| Crystal | Case | Functional | Remark | Result |
|---|---|---|---|---|
| GaN(10-10), with one F on each top Ga and one H on each top N, after replacing 2.0 N per nm² by 3 F each | 0.99 nm² cell | r²SCAN+rVV10 | a rebuilt layer, which a real surface needn't reach | vacuum level shift relative to the unmodified surface, referenced to the electrostatic potential deep in the slab 0.82 eV |
| tantalum replacing one titanium atom 1.3 Å below the silicon-terminated (021) face of C49-TiSi2 | setting with a < c < b | RPBE on rescaled rev-vdW-DF2 geometries | the same calculation in rev-vdW-DF2 missed its lab check on pure metals; the real surface would probably be partly covered by its own adatoms | E_f(Ta_Ti) with respect to solid Ta and Ti 0.44 eV; E_seg (vs. equivalent site 4.5 Å deep, negative when this site is preferred) -0.09 eV |
| amorphous indium-gallium oxide (1:1 In:Ga) | O atom (bonded to 2 In and 1 Ga; 3.92 Å from the defect) at interstitial H (charge +1; as a hydroxyl; nearest metals Ga at 2.3 Å, Ga at 2.4 Å, Ga at 2.7 Å, Ga at 2.8 Å and In at 2.9 Å) | HSE06 on r²SCAN geometries | such values missed their lab check; a learned potential made the glass | oxygen-17 quadrupolar coupling C_Q 4.59 MHz |
| bare CoSi2(111), ending in a Si-Co-Si trilayer | ordered monolayer of the amine C18H39N (R-NH2 → RNH2*, R = octadecyl), coverage 3.28 molecules nm⁻², 2 per surface cell | BEEF-vdW on rev-vdW-DF2 geometries | not checked against measurements | SAM formation energy per molecule vs the unfunctionalized surface and gas-phase precursor (negative if exothermic) -1.72 eV; work function of the surface without the monolayer 5.37 eV |
| amorphous Ga-Zn oxide (Ga:Zn = 5:1) | Ga atom (bonded to 4 O; 2.81 Å from the defect) at an O vacancy with one H 2.8 Å away (charge -1; as H on metal; the missing O was bonded to 3 Ga; the metals nearest to the vacant site are Ga at 1.5 Å, Ga at 1.6 Å, Ga at 2.3 Å, Ga at 2.9 Å and Ga at 3.1 Å) | r2SCAN | not checked against measurements; a learned potential made the glass; metals trap two of the electrons; without the cell's charged background, about 0.2 eV higher per unit of positive charge; with the core hole its sign may differ | Ga 1s binding energy shift in the initial-state approximation, relative to the Ga mean in the pristine film -0.28 eV; initial-state ΔBE(Ga 1s) vs. the same atom without the defect -0.04 eV |
| AlN | native N interstitial next to Y incorporated on the Al sublattice, charge +3, atom: Y with 6 N at 2.14 to 3.05 Å, part of the defect | r²SCAN ΔSCF | such values missed their lab check, which had only other elements | core-hole screening contribution to the Y 3d binding-energy shift with respect to substitutional Y_Al with charge 0 -0.09 eV |
| reaction H2* → 2 H* on Si-terminated Mo5Si3(110) | - | r²SCAN+rVV10//rev-vdW-DF2 | the same calculation in rev-vdW-DF2 missed its lab check; the path may rise further; probably too high; only an estimate, as no saddle converged | activation energy from the adsorbed reactant 0.11 eV; transition-state energy referenced to the vapour-phase reactant 0.06 eV |
| adsorbate-free Ti (0001) facet | O atom (in CHO2; bonded to C, and to 3 Ti of the surface; one of 2 alike) of reacted HCOOH (split into CHO2 (on Ti) and H (on Ti)), adsorption density 0.84 nm⁻² | r²SCAN on r²SCAN+rVV10 geometries | other products may be lower | Q_Bader of O (ground state) -1.24 e; Bader charge of O with the core hole (hole charge included) -0.78 e; increase in the adsorbate's Bader electron population with the core hole (an overestimate of the charge transfer) 0.55; spread of initial-state O 1s binding-energy shifts over like sites (maximum minus minimum) 0.12 eV |